{"formula": "spinel magnesium indium sulfide", "case": "hole carriers", "xc": "HSE06 + spin-orbit coupling", "Seebeck coefficient at 900 K (doping 1e+18 per cm³) [μV/K]": 857, "Seebeck coefficient at 900 K (doping 1e+19 per cm³) [μV/K]": 659, "Seebeck coefficient at 900 K (doping 1e+20 per cm³) [μV/K]": 460, "Seebeck coefficient at 900 K (doping 1e+21 per cm³) [μV/K]": 261}
{"formula": "AlSnSe₂", "sg": "I4/mcm", "case": "hole carriers", "xc": "r2SCAN + spin-orbit coupling", "remark": "The undoped crystal's own electrons and holes change the coefficient by 10 μV/K or more up to 10²¹ per cm³ at 300 K, up to 10²¹ at 600 K and up to 10²¹ at 900 K, and the second set's often at heavier doping and lower temperature too. Those values, of which some even have their sign reversed, hang on the overlap, and on giving electrons and holes the same relaxation time. r2SCAN can close a real gap. HSE06 gives these bands no gap", "Seebeck coefficient at 900 K (doping 1e+18 per cm³) [μV/K]": -8, "Seebeck coefficient at 900 K (doping 1e+19 per cm³) [μV/K]": -8, "Seebeck coefficient at 900 K (doping 1e+20 per cm³) [μV/K]": -9, "Seebeck coefficient at 900 K (doping 1e+21 per cm³) [μV/K]": -10}
{"formula": "Ba₂Ca(PO₄)₂", "sg": "C2/m", "case": "n-type carriers", "xc": "r2SCAN + spin-orbit coupling", "Seebeck coefficient at 900 K (doping 1e+18 per cm³) [μV/K]": -594, "Seebeck coefficient at 900 K (doping 1e+19 per cm³) [μV/K]": -396, "Seebeck coefficient at 900 K (doping 1e+20 per cm³) [μV/K]": -207, "Seebeck coefficient at 900 K (doping 1e+21 per cm³) [μV/K]": -70}
{"formula": "dithorium oxide phosphate", "sg": "Cmce", "case": "hole carriers", "xc": "r2SCAN + spin-orbit coupling", "Seebeck coefficient at 900 K (doping 1e+18 per cm³) [μV/K]": 782, "Seebeck coefficient at 900 K (doping 1e+19 per cm³) [μV/K]": 584, "Seebeck coefficient at 900 K (doping 1e+20 per cm³) [μV/K]": 386, "Seebeck coefficient at 900 K (doping 1e+21 per cm³) [μV/K]": 194}
{"formula": "Cs₂KAl₃F₁₂", "sg": "R-3m", "case": "n-type carriers", "xc": "HSE06 + spin-orbit coupling", "Seebeck coefficient at 900 K (doping 1e+18 per cm³) [μV/K]": -545, "Seebeck coefficient at 900 K (doping 1e+19 per cm³) [μV/K]": -348, "Seebeck coefficient at 900 K (doping 1e+20 per cm³) [μV/K]": -164}
{"formula": "CuZn₂AlTe₄", "sg": "I-42m", "case": "hole carriers", "xc": "r2SCAN + spin-orbit coupling", "Seebeck coefficient at 900 K (doping 1e+18 per cm³) [μV/K]": 630, "Seebeck coefficient at 900 K (doping 1e+19 per cm³) [μV/K]": 433, "Seebeck coefficient at 900 K (doping 1e+20 per cm³) [μV/K]": 244, "Seebeck coefficient at 900 K (doping 1e+21 per cm³) [μV/K]": 102}
{"formula": "rubidium pentahydrogen diphosphate", "sg": "C2/c", "case": "n-type carriers", "xc": "r2SCAN + spin-orbit coupling", "Seebeck coefficient at 900 K (doping 1e+18 per cm³) [μV/K]": -551, "Seebeck coefficient at 900 K (doping 1e+19 per cm³) [μV/K]": -354, "Seebeck coefficient at 900 K (doping 1e+20 per cm³) [μV/K]": -170}
{"formula": "ordered Cs₀.₄Li₀.₆I", "sg": "C2/m", "case": "hole carriers", "xc": "r2SCAN + spin-orbit coupling", "Seebeck coefficient at 900 K (doping 1e+18 per cm³) [μV/K]": 693, "Seebeck coefficient at 900 K (doping 1e+19 per cm³) [μV/K]": 495, "Seebeck coefficient at 900 K (doping 1e+20 per cm³) [μV/K]": 300, "Seebeck coefficient at 900 K (doping 1e+21 per cm³) [μV/K]": 128}
{"formula": "Ca₁₁Al₁₄O₃₂", "sg": "C2", "case": "hole carriers", "xc": "r2SCAN + spin-orbit coupling", "remark": "The holes are so heavy that they may hop rather than move in bands, which the calculation assumes", "Seebeck coefficient at 900 K (doping 1e+18 per cm³) [μV/K]": 800, "Seebeck coefficient at 900 K (doping 1e+19 per cm³) [μV/K]": 602, "Seebeck coefficient at 900 K (doping 1e+20 per cm³) [μV/K]": 404, "Seebeck coefficient at 900 K (doping 1e+21 per cm³) [μV/K]": 215}
{"formula": "Na₅Zr₂F₁₃", "sg": "C2/m", "case": "n-type carriers", "xc": "HSE06 + spin-orbit coupling", "remark": "The electrons are so heavy that they may hop rather than move in bands, which the calculation assumes", "Seebeck coefficient at 900 K (doping 1e+18 per cm³) [μV/K]": -802, "Seebeck coefficient at 900 K (doping 1e+19 per cm³) [μV/K]": -604, "Seebeck coefficient at 900 K (doping 1e+20 per cm³) [μV/K]": -406, "Seebeck coefficient at 900 K (doping 1e+21 per cm³) [μV/K]": -206}
{"formula": "BiAsTeSe2", "sg": "R3m", "case": "electrons", "xc": "r2SCAN + spin-orbit coupling", "remark": "The undoped crystal's own electrons and holes change the coefficient by 10 μV/K or more up to 10¹⁹ per cm³ at 600 K and up to 10¹⁹ at 900 K, and the second set's often at heavier doping and lower temperature too. Those values hang on the gap, and on giving electrons and holes the same relaxation time. r2SCAN usually makes a gap too narrow. HSE06 gives these bands a gap of 0.24 eV", "Seebeck coefficient at 900 K (doping 1e+18 per cm³) [μV/K]": -44, "Seebeck coefficient at 900 K (doping 1e+19 per cm³) [μV/K]": -110, "Seebeck coefficient at 900 K (doping 1e+20 per cm³) [μV/K]": -144}
{"formula": "Ca₂LaTaN₄", "sg": "Pmn2₁", "case": "n-type carriers", "xc": "HSE06 + spin-orbit coupling", "Seebeck coefficient at 900 K (doping 1e+18 per cm³) [μV/K]": -662, "Seebeck coefficient at 900 K (doping 1e+19 per cm³) [μV/K]": -464, "Seebeck coefficient at 900 K (doping 1e+20 per cm³) [μV/K]": -271, "Seebeck coefficient at 900 K (doping 1e+21 per cm³) [μV/K]": -117}
{"formula": "enargite-type Cu₃SbS₄", "case": "n-type carriers", "xc": "HSE06 + spin-orbit coupling", "Seebeck coefficient at 900 K (doping 1e+18 per cm³) [μV/K]": -201, "Seebeck coefficient at 900 K (doping 1e+19 per cm³) [μV/K]": -282, "Seebeck coefficient at 900 K (doping 1e+20 per cm³) [μV/K]": -188, "Seebeck coefficient at 900 K (doping 1e+21 per cm³) [μV/K]": -106}
{"formula": "FeSbSe", "sg": "P2₁/c", "case": "hole carriers", "xc": "r2SCAN + spin-orbit coupling", "remark": "The undoped crystal's own electrons and holes change the coefficient by 10 μV/K or more up to 10¹⁹ per cm³ at 600 K and up to 10²⁰ at 900 K, and the second set's often at heavier doping and lower temperature too. Those values, of which some even have their sign reversed, hang on the gap, and on giving electrons and holes the same relaxation time. r2SCAN usually makes a gap too narrow", "Seebeck coefficient at 900 K (doping 1e+18 per cm³) [μV/K]": -150, "Seebeck coefficient at 900 K (doping 1e+19 per cm³) [μV/K]": -58, "Seebeck coefficient at 900 K (doping 1e+20 per cm³) [μV/K]": 345, "Seebeck coefficient at 900 K (doping 1e+21 per cm³) [μV/K]": 239}
{"formula": "La₃PtGa₅O₁₄", "sg": "P321", "case": "hole carriers", "xc": "HSE06 + spin-orbit coupling", "remark": "The holes are so heavy that they may hop rather than move in bands, which the calculation assumes", "Seebeck coefficient at 900 K (doping 1e+18 per cm³) [μV/K]": 764, "Seebeck coefficient at 900 K (doping 1e+19 per cm³) [μV/K]": 565, "Seebeck coefficient at 900 K (doping 1e+20 per cm³) [μV/K]": 366, "Seebeck coefficient at 900 K (doping 1e+21 per cm³) [μV/K]": 159}
{"formula": "lanthanum heptatantalate", "sg": "P-6c2", "case": "n-type carriers", "xc": "r2SCAN + spin-orbit coupling", "Seebeck coefficient at 900 K (doping 1e+18 per cm³) [μV/K]": -731, "Seebeck coefficient at 900 K (doping 1e+19 per cm³) [μV/K]": -532, "Seebeck coefficient at 900 K (doping 1e+20 per cm³) [μV/K]": -335, "Seebeck coefficient at 900 K (doping 1e+21 per cm³) [μV/K]": -147}